[PET-MAD-S 1.6+D3(BJ) (machine-learned potential)] As2S2Se (R-3m), -0.75% equibiaxial strain in (0001): V/N = 21.0 Å³/atom
[DFT-PBEsol] strontium lead fluoride (SrPbF6) (R-3): elastic constant C33 = 117.7 GPa, elastic constant C44 = 10.98 GPa, Poisson's ratio from the Hill-averaged bulk and shear moduli = 0.321, polycrystalline longitudinal sound velocity = 3.346 km s⁻¹, transverse sound velocity v_t of the polycrystalline aggregate = 1.720 km s⁻¹, Debye temperature from elastic constants = 240.6 K